In5AlP4As2 (P3m1), +0.8% biaxial strain in the (0001) plane by DFT-HSE06 (remark: without LO-TO splitting) → maximum zone-center phonon frequency (no LO-TO splitting) 428 cm^-1
rhombohedral PdAl4Si (No. 166) by DFT-r2SCAN → density of electronic states g(E) within roughly 0.2 eV on either side of the Fermi level 0.293 states/eV per atom
hexagonal ordered W0.75Mo0.25Se2 (No. 187), +1.2% biaxial strain in the (0001) plane by PBE0 → calculated bandgap energy 1.94 eV
ZrOHI (R-3m) by MACE-MPA-0+D3(BJ) (machine-learned potential) → single-crystal elastic constant C44 2.60 GPa, Poisson's ratio (Hill) 0.300